DFT results

Crystal	Case	Functional	Remark	Through-thickness electric field in the film (positive along P, negative against it) [MV/cm]
a shorted capacitor of polar (Pca21) Hf0.5Zr0.5O2 (001) between Mo(001) electrodes	8 cation planes thick, ordered alloy, bcc Mo strained to fit the film, abrupt single-domain model, polarization counted from cubic fluorite	RPBE on r²SCAN+rVV10 geometries	not checked against measurements; the electrode is strained by up to 5.6%	2.3
short-circuited TiN(111)/Hf0.5Zr0.5O2(001)/TiN(111) capacitor with a polar Pca2_1 film and Ti-terminated electrodes	8 cation planes thick, ordered alloy, rock-salt TiN strained to fit the film, abrupt single-domain model, polarization counted from cubic fluorite, with Zr in place of all the outermost cations at its top interface, polarized toward the top interface	PBEsol on r²SCAN+rVV10 geometries	not checked against measurements	-2.1
ferroelectric Pca2_1 Hf0.5Zr0.5O2(001) film sandwiched between W(110) electrodes under short-circuit conditions	8 cation planes thick, ordered alloy, bcc W strained to fit the film, abrupt single-domain model, polarization counted from cubic fluorite, with Ru in place of the metal of the electrode's first plane at its top interface, polarized away from the top interface	RPBE on r²SCAN+rVV10 geometries	not checked against measurements	0.5
short-circuited VN(111)/ZrO2(001)/VN(111) capacitor with a polar Pca2_1 film and N-terminated electrodes	8 cation planes thick, rock-salt VN strained to fit the film, abrupt single-domain model, polarization counted from cubic fluorite	PBEsol on r²SCAN+rVV10 geometries	not checked against measurements; the electrode is strained by up to 5.0%; an electrode reconstructed	4.7
wurtzite-phase Al0.67Sc0.33N (0001) layer between two grounded Ru (0001) contacts	8 cation planes thick, ordered alloy with zigzag chains of the rarer cation, hcp Ru strained to fit the film, abrupt single-domain model, with 1 N added for each outermost cation at its top interface, polarized away from the top interface	LDA on r²SCAN+rVV10 geometries	not checked against measurements	-4.5
tetragonal (P4mm) BaTiO3(001) sandwiched between short-circuited Pt(001) electrodes	17 cation planes thick, ending in TiO2, fcc Pt strained to fit the film, abrupt single-domain model, with Al in place of all the outermost cations at its top interface, polarized toward the top interface, reached by spontaneous reversal from the opposite polarity	TASK on r²SCAN+rVV10 geometries	not checked against measurements; carriers spilled into the film in r2SCAN+rVV10, so barriers and fields reflect a pinned band edge, not the interface	-1.9
a shorted capacitor of wurtzite Al0.67Sc0.33N (0001) between Ti-ended TiN(111) electrodes	8 cation planes thick, ordered alloy with zigzag chains of the rarer cation, rock-salt TiN strained to fit the film, abrupt single-domain model, with Hf in place of all the outermost cations at its top interface, polarized away from the top interface	r²SCAN+rVV10	not checked against measurements; the electrode is strained by up to 5.6%	5.9
a shorted capacitor of wurtzite Al0.67Sc0.33N (0001) between Mo(110) electrodes	8 cation planes thick, ordered alloy with zigzag chains of the rarer cation, bcc Mo strained to fit the film, abrupt single-domain model, with 1/3 N added for each outermost cation at its top interface, polarized toward the top interface	LDA on r²SCAN+rVV10 geometries	not checked against measurements	2.7